| crystal | symmetry | system | method | remark | Voronoi spin population of the atom [electrons] |
|---|---|---|---|---|---|
| alpha-quartz SiO2 | - | point defect B_{i}, charge +2, spin 1/2, about C1 symmetry, nucleus: Si with 4 O at 1.56 to 1.71 Å and 1 B at 2.33 Å, 2.33 Å from the atom with the most spin | r2SCAN on HSE06 geometries | this charge is never the stable one | 0.005 |
| monoclinic HfO2 | - | V_{O}-V_{O} associate, charge -1, spin 1/2, on the O site with 4 Hf at a mean 2.20 Å and the O site with 4 Hf at a mean 2.20 Å, about Ci symmetry, nucleus: Hf with 7 O at 2.04 to 2.24 Å, 4.05 Å from the atom with the most spin, mean of 2 alike | DD-PBE0 on HSE06 geometries | - | 0.002 |
| diamond cubic Si | Fd-3m | Sn on Si's site next to Zn on Si's site, charge -1, spin 1/2, about C3v symmetry, nucleus: Si with 4 Si at 2.35 to 2.36 Å, 5.99 Å from the atom with the most spin, mean of 3 alike | r2SCAN on HSE06 geometries | - | 0.013 |
| 4H-SiC | P6_3mc | C_{i}-H_{i} associate, 4H polytype, charge 0, spin 1/2, about Cs symmetry, nucleus: Si with 4 C at 1.78 to 1.90 Å, 1.78 Å from the atom with the most spin | DD-PBE0 on HSE06 geometries | - | 0.032 |
| monoclinic ZrO2 | - | point defect Si_{Zr}, charge -1, spin 1/2, about C1 symmetry, nucleus: Si with 3 O at 1.66 to 1.69 Å, part of the defect and with the most spin | PBEsol on HSE06 geometries | - | 0.559 |
| beta-Si3N4 | - | Si_{N}-H_{i} associate, charge +1, spin 1/2, on the N site with 3 Si at a mean 1.74 Å, about Cs symmetry, nucleus: Si with 1 H at 1.47 Å and 3 Si at 2.19 to 2.36 Å, part of the defect and with the most spin | DD-PBE0 on HSE06 geometries | this charge is never the stable one | 0.380 |
| sinoite (Si2N2O) | - | point defect Cu_{Si}, charge -2, spin 1/2, about C1 symmetry, nucleus: Si with 1 O at 1.63 Å and 3 N at 1.65 to 1.74 Å, 2.98 Å from the atom with the most spin | PBEsol on HSE06 geometries | - | 0.005 |
| rutile SnO2 | - | point defect Fe_{Sn}, charge +1, spin 3/2, about D2h symmetry, nucleus: Sn with 6 O at 2.06 to 2.09 Å, 5.86 Å from the atom with the most spin, mean of 4 alike | r2SCAN on HSE06 geometries | the ground state is unsure | 0.001 |
| monoclinic HfZrO4 | Pc | F_{O}-H_{i} associate, polar orthorhombic phase, Hf and Zr in alternate (001) planes, charge +1, spin 1/2, on the O site with 1 Hf and 2 Zr at a mean 2.11 Å, about C1 symmetry, nucleus: Hf with 7 O at 2.05 to 2.24 Å, 3.4 Å from the atom with the most spin | DD-PBE0 on HSE06 geometries | this charge is never the stable one | 0.018 |
| bixbyite In2O3 | Ia-3 | Ti_{In}-V_{In} associate, charge -1, spin 1/2, on the In site with 6 O at a mean 2.18 Å and the In site with 6 O at a mean 2.19 Å, about C1 symmetry, nucleus: Ti with 6 O at 1.82 to 2.22 Å, part of the defect, 5.28 Å from the atom with the most spin | r2SCAN on HSE06 geometries | this charge is never the stable one | 0.000 |
| zinc-blende SiGe | - | B_{Si}-V_{Si} associate, an ordered alloy, charge 0, spin 1/2, about Cs symmetry, nucleus: Ge with 4 Si at 2.40 to 2.41 Å, 4.0 Å from the atom with the most spin, mean of 2 alike | DD-PBE0 on HSE06 geometries | - | 0.033 |
| GaP | - | point defect Ga_{i}, charge 0, spin 1/2, about Cs symmetry, nucleus: P with 4 Ga at 2.33 to 2.36 Å, 5.16 Å from the atom with the most spin | DD-PBE0 on HSE06 geometries | this charge is never the stable one; the state is in doubt | 0.013 |
| GaN | - | point defect O_{i}, charge -1, spin 1/2, about Cs symmetry, nucleus: Ga with 4 N at 1.83 to 1.97 Å, 1.83 Å from the atom with the most spin | PBEsol on HSE06 geometries | this charge is never the stable one | 0.000 |
| alpha-Al2O3 | R-3c | N on O's site next to N on O's site, charge -1, spin 1/2, about C1 symmetry, nucleus: Al with 2 N at 1.84 to 1.99 Å and 4 O at 1.87 to 2.09 Å, 1.99 Å from the atom with the most spin | DD-PBE0 on HSE06 geometries | - | 0.000 |
| beta-Ga2O3 | - | point defect Mg_{Ga}, charge +1, spin 1, on the Ga site with 6 O at a mean 2.00 Å, about C1 symmetry, nucleus: Ga with 4 O at 1.81 to 1.90 Å, 3.34 Å from the atom with the most spin | DD-PBE0 on HSE06 geometries | - | -0.006 |
| cubic C | Fd-3m | point defect O_{C}, charge +1, spin 1/2, about C3v symmetry, nucleus: C with 4 C at 1.53 to 1.55 Å, 2.32 Å from the atom with the most spin, mean of 3 alike | r2SCAN on HSE06 geometries | - | 0.039 |